First-principles data

crystal  symmetry  system  functional  calculated Eg [eV]
SbICl6  P-421m  -  M08-SO  4.02
orthorhombic Ba3ZnO4  #38  -  HSE06  2.83
Ge2H12B2N2  P21/c  -  GW (G0W0@r2SCAN)  6.57
Cu4AgAl5  P4/mmm  -  HSE06  0.00
monoclinic Sn2ZnO3  #11  -  r2SCAN+rVV10  0.80
orthorhombic KAlO2  #61  (001) biaxial strain, ε = +1.6%  DD-r2SCANH  8.05
rhombohedral Sc4SSeTe4  #160  -  HSE06  0.65
hexagonal Ta4Al23  #194  -  HSE06  0.00
InSb3S2Te4  Pm  -1% biaxial strain in the (001) plane  HSE06+D3  0.58
Nb2WReS8  Amm2  -  HSE06  0.00
FeSbO4  I41md  no spin  HSE06  0.00
rhombohedral Sc4PdNi3  #166  -  SCAN  0.00